First-principles data

Formula	Space group	Case	Theory	Remark	Result
180° domain wall on the (11-20) plane in wurtzite ZnS	-	armchair-type inversion domain boundary, (0001) biaxial strain +4%	r2SCAN+rVV10	this method missed its lab check	excess thickness due to the domain wall 9 pm
clean α-Al2O3(0001)	-	reaction Al* + TaF5(g) → [1 Ta in Al's place, with 2 F adsorbed]* + AlF3(g) at a top Al atom (originally bonded to 3 O), 1.37 nm² surface cell	HSE06-D3(BJ)//r2SCAN+rVV10	not checked against measurements	reaction energy of the conversion -1.75 eV
GeI3 + H channel of gas-phase GeHI3 dissociation	-	-	r2SCAN-D4//ωB97X-D3(BJ)	not checked against measurements	bond cleavage energy at 0 K 2.78 eV
SiC	P63mc	4H, uniaxial compressive stress along [2-1-10]	HSE06 on r2SCAN geometries	not checked against measurements; in r2SCAN an instability sets in before the peak	ideal strength in compression (estimated at the strain where the r2SCAN stress peaks) 159.8 GPa
silicon at the (10-12)[1-210] symmetric tilt grain boundary in hcp ruthenium	-	solute at the most compressed Ru site of the GB, 1 atom per 0.69 nm²	r2SCAN meta-GGA	this method missed its lab check	ΔE_seg (bulk Ru substitutional reference, negative = exothermic segregation) -1.07 eV
CH2C(CH2)O* → CH2C(CH)O* + H* on Cu(111)	-	-	harmonic transition-state theory on r2SCAN+rVV10//rev-vdW-DF2	the same calculation in rev-vdW-DF2 missed its lab check on barriers	log10 k_f(200 °C) in s⁻¹ -2.6; log10 k_f(300 °C) in s⁻¹ 0.1; log10 k_f(400 °C) in s⁻¹ 2.0; log10 k_b (s⁻¹ per site, unit coverages) at 300 °C 7.5
H-terminated Si(001)-(2×1) except at the reaction site	-	reaction Si3H8(g) → Si2H5* + SiH3* (dissociative adsorption) at the two atoms of one dimer (bare Si and bare Si), 2.36 nm² surface cell	HSE06-D3(BJ)//r2SCAN+rVV10 with a CCSD(T) cluster correction	r2SCAN+rVV10 missed its lab check on barriers; a lower path may exist	transition-state energy relative to the adsorbed state 0.78 eV; E_TS relative to separated reactants 0.14 eV; activation energy of the reverse reaction 3.06 eV; energetic span of the reaction path (largest rise from any state to a later one) 0.78 eV
amorphous SiO2 with 4.1 OH per 100 Å² of surface	-	reaction O-[C4H12NSi]* + AlMe3 → O-AlMe2* + [C4H12NSi]Me (AlMe3 = trimethylaluminium) at a full inhibitor layer of bis(dimethylamino)dimethylsilane (bound by SiMe2(NMe2)2 + H* → SiC4H12N* + C2H7N; 2.1 per nm²), less one molecule per cell,, 1.45 nm² supercell	HSE06-D3(BJ)//r2SCAN+rVV10	not checked against measurements; one patch of a glass that a learned potential made; the reference layer relaxed to a lower form; the slab has a lower form	E_TS relative to the separated reactants 0.98 eV; ΔE‡ (from the adsorbed state) 2.14 eV; ΔE_rxn (separated reactants → adsorbed products) -0.85 eV; overall energy change of reaction from isolated reactants to isolated products 0.20 eV